BaBi3O4SeI (C2/m) | r²SCAN with the gap of HSE06, with independent particles | k_film(248 nm): 1.34 | Re(ñ) of the film at 248 nm: 2.81
Li8Mg3CdSi4Te16 (P-4) | r²SCAN with the gap of HSE06, with independent particles | k_film(248 nm): 1.55 | Re(ñ) of the film at 248 nm: 2.77
Pt2P2S3 (C2/c) | r²SCAN with the gap of HSE06, with independent particles | k_film(248 nm): 2.05 | Re(ñ) of the film at 248 nm: 2.83
VMoO5F (Pc) | r²SCAN+U with the gap of HSE06, with independent particles | k_film(248 nm): 1.31 | Re(ñ) of the film at 248 nm: 2.97
TiNbO4 (C2/m) | r²SCAN+U with the gap of HSE06, with independent particles | k_film(248 nm): 1.47 | Re(ñ) of the film at 248 nm: 2.95
HoHg3 (P63/mmc) | r²SCAN, with independent particles | k_film(248 nm): 2.11 | Re(ñ) of the film at 248 nm: 1.25
Li5AgIn4Al2Te12 (C2) | r²SCAN with the gap of HSE06, with independent particles | k_film(248 nm): 1.56 | Re(ñ) of the film at 248 nm: 2.79
Ti3V2O11 (C2/c) | r²SCAN+U with the gap of HSE06, with independent particles | k_film(248 nm): 1.72 | Re(ñ) of the film at 248 nm: 2.86
Ag2Cd2Ga2Te3Se3 (C2) | r²SCAN with the gap of HSE06, with independent particles | k_film(248 nm): 1.60 | Re(ñ) of the film at 248 nm: 2.75
Ti4SnV2O15 (C2/c) | r²SCAN+U with the gap of HSE06, with independent particles | k_film(248 nm): 1.44 | Re(ñ) of the film at 248 nm: 2.91
Ba4IrO6 (R-3c) | r²SCAN with the gap of HSE06, with independent particles | k_film(248 nm): 0.22 | Re(ñ) of the film at 248 nm: 2.30
Zr4Al3C6 (P63/mmc) | r²SCAN, with independent particles | k_film(248 nm): 1.70 | Re(ñ) of the film at 248 nm: 2.72
Zr2NbO2N3 (Cmc21) | r²SCAN with the gap of HSE06, with independent particles | k_film(248 nm): 1.11 | Re(ñ) of the film at 248 nm: 2.70
Li2PbSiTe4 (I-42m) | r²SCAN+rVV10 with the gap of HSE06, with independent particles | k_film(248 nm): 1.63 | Re(ñ) of the film at 248 nm: 2.33
Bi2O2Te (I4/mmm) | r²SCAN+rVV10 with the gap of HSE06, with independent particles | k_film(248 nm): 2.95 | Re(ñ) of the film at 248 nm: 2.15
BiAuO2 (P21/m) | r²SCAN with the gap of HSE06, with independent particles | k_film(248 nm): 1.52 | Re(ñ) of the film at 248 nm: 2.66
AlB2-type ZrB2 | r²SCAN, with independent particles | k_film(248 nm): 1.96 | Re(ñ) of the film at 248 nm: 2.16
Sn2OIF (P21/m) | r²SCAN with the gap of HSE06, with independent particles | k_film(248 nm): 1.71 | Re(ñ) of the film at 248 nm: 2.60
Mn5Ti3Ge2O20 (P2/m) | r²SCAN+U with the gap of HSE06, with independent particles | k_film(248 nm): 1.58 | Re(ñ) of the film at 248 nm: 2.90
Ta2C (R-3m) | r²SCAN+D4, with independent particles | k_film(248 nm): 2.30 | Re(ñ) of the film at 248 nm: 2.80
Bi2Ti2O7 (Ima2) | r²SCAN with the gap of HSE06, with independent particles | k_film(248 nm): 1.29 | Re(ñ) of the film at 248 nm: 3.22
Pb2Rh2O7 pyrochlore | r²SCAN with the gap of HSE06, with independent particles | k_film(248 nm): 1.23 | Re(ñ) of the film at 248 nm: 1.94
Sr3PbTe4 (Pm-3m) | r²SCAN+rVV10 with the gap of HSE06, with independent particles | k_film(248 nm): 1.53 | Re(ñ) of the film at 248 nm: 2.46
NaLa2BiSe2 (P-3m1) | r²SCAN with the gap of HSE06, with independent particles | k_film(248 nm): 1.67 | Re(ñ) of the film at 248 nm: 2.42